Calculated properties

Si2H6* + F* → SiH3SiH2* + HF* on Mo(110) predosed to 7.1 F per nm², in-plane cell area 1.12 nm² | harmonic transition-state theory on rev-vdW-DF2 (remark: this method missed its lab check on clean surfaces' barriers; the layer rearranges into a higher form than its reference, and a lower one may exist; an adsorbed state may be short-lived; an adsorbate has partly split) | log10 of the backward rate constant in s⁻¹ (300 °C, per site at unit coverages): 0.3
the reaction C2H6* → 2 CH3* on Ru(0001) | harmonic transition-state theory on RPBE//rev-vdW-DF2 | log10 of the backward rate constant in s⁻¹ (300 °C, per site at unit coverages): -7.5 | log10 of the reaction probability per collision from the gas (300 °C): -25.2
the reaction Rh(cod)(Cp)* + O* → Rh(cyclo[CH2CH2CHCHCH2CHCHCH])(Cp)* + OH* on Rh(111), cod: 1,5-cyclooctadiene | harmonic transition-state theory on RPBE//rev-vdW-DF2 (remark: a bond is so stretched that an adsorbate may be little more than its pieces; DFT didn't follow the whole path) | log10 of the backward rate constant in s⁻¹ (300 °C, per site at unit coverages): -1.2